Simulation summary

Within r²SCAN+rVV10, Cs3CuTeS9 in Cmce is found to have a mh* along a of 2.4 m_e and a mh* along c of 5.3 m_e.

Within r²SCAN+U+rVV10, Cl8Fe2Po in C2/m, No. 12 is found to have a hole mass 4° off the c-axis of 3.6 m_e and an effective mass of holes in the b direction of 11 m_e.

BaBiAlS4 in P21/m was studied in r²SCAN+rVV10, where its effective mass of holes in the b direction equals 0.52 m_e, its effective mass of holes at 19° to the ab-plane normal equals 2.8 m_e and its hole effective mass at 19 degrees from the crystallographic a direction equals 8.2 m_e.

Within r²SCAN+rVV10, C20H16N2O8 in P-1, No. 2 is found to have a mh* along a of 4.1 m_e and an effective hole mass at 5 degrees from the direction perpendicular to the a–c plane of 42 m_e.

Within r²SCAN, FeP4 in C2/c, No. 15 is found to have a hole mass 15° off the c-axis of 0.79 m_e, an effective mass of holes in the b direction of 1.7 m_e and a mh at 15° to the (100) plane normal of 2.6 m_e.

KScCr2O8 in P-3m1 was studied in r²SCAN, where its hole effective mass mh* in the (001) plane equals 1.9 m_e.

B2Cl8CsNa in P-3, No. 147 was studied in r²SCAN+rVV10, where its hole effective mass mh* in the (001) plane equals 6.2 m_e and its mh* along c equals 4.5 m_e.

Within r²SCAN+rVV10, Ce2I3N in C2/m, No. 12 is found to have an effective mass of holes in the b direction of 6.1 m_e.

Br6DyKPb in P-31c, No. 163 was studied in r²SCAN+rVV10, where its hole effective mass mh* in the (001) plane equals 5.5 m_e and its mh* along c equals 6.8 m_e.

Br4KMgTl in P21/m, No. 11 was studied in r²SCAN+rVV10, where its effective mass of holes at 17° to the ab-plane normal equals 1.6 m_e, its effective mass of holes in the b direction equals 1.7 m_e and its hole effective mass at 17 degrees from the crystallographic a direction equals 1.8 m_e.

GeHo2I2 in R-3m, No. 166 was studied in r²SCAN+rVV10, where its hole effective mass mh* in the (001) plane equals 0.58 m_e and its mh* along c equals 8.4 m_e.

C8H10Ag2N6O4S in C2/c, No. 15 was studied in r²SCAN+rVV10, where its hole mass 10° off the c-axis equals 1.2 m_e, its effective mass of holes in the b direction equals 14 m_e and its mh at 10° to the (100) plane normal equals 16 m_e.

C14H9Cu2N5S2 in P21, No. 4 was studied in r²SCAN+rVV10, where its hole effective mass at 2 degrees from the crystallographic a direction equals 0.93 m_e, its effective mass of holes at 2° to the ab-plane normal equals 10 m_e and its effective mass of holes in the b direction equals 13 m_e.

K2BaRhO4 in I-4m2 was studied in r²SCAN, where its hole effective mass mh* in the (001) plane equals 4.7 m_e and its mh* along c equals 5.8 m_e.

O12ScY7 in C2/c, No. 15 was studied in r²SCAN, where its effective mass of holes in the b direction equals 4.7 m_e, its effective mass of holes at 10° to the ab-plane normal equals 4.8 m_e and its hole effective mass at 10 degrees from the crystallographic a direction equals 5.8 m_e.

F4MnSn in C2, No. 5 was studied in r²SCAN+U+rVV10, where its effective mass of holes at 17° to the ab-plane normal equals 1.8 m_e, its effective mass of holes in the b direction equals 6.1 m_e and its hole effective mass at 17 degrees from the crystallographic a direction equals 21 m_e.

Ba2MgAsP in Cmc21 was studied in r²SCAN+rVV10, where its mh* along a equals 0.34 m_e, its effective mass of holes in the b direction equals 1.4 m_e and its mh* along c equals 1.4 m_e.

Within r²SCAN+rVV10, CeK3La3S8 in R-3m, No. 166 is found to have a hole effective mass mh* in the (001) plane of 2.8 m_e and a mh* along c of 14 m_e.

Within r²SCAN+rVV10, C7H6ClNS in P-1, No. 2 is found to have a hole mass 17° off [1−10] of 7.0 m_e and a hole mass 4° off [110] of 8.7 m_e.

Within r²SCAN, CdSiO3 in P21/c is found to have a hole mass 15° off [101] of 7.9 m_e, a hole mass 26° off [10−1] of 14 m_e and an effective mass of holes in the b direction of 16 m_e.

Ca3Se4Sn in Cmmm, No. 65 was studied in r²SCAN+rVV10, where its mh* along a equals 0.45 m_e, its mh* along c equals 1.0 m_e and its effective mass of holes in the b direction equals 4.7 m_e.

Within r²SCAN, Ba2Cu6La2O13Sr2 in Fmm2, No. 42 is found to have a mh* along a of 0.56 m_e, an effective mass of holes in the b direction of 0.77 m_e and a mh* along c of 28 m_e.

Within r²SCAN+rVV10, C28H20N2O4 in P-1, No. 2 is found to have a mh* along a of 2.2 m_e.

Within r²SCAN+rVV10, AgCl3CsNa in P21/m, No. 11 is found to have an effective mass of holes in the b direction of 1.4 m_e.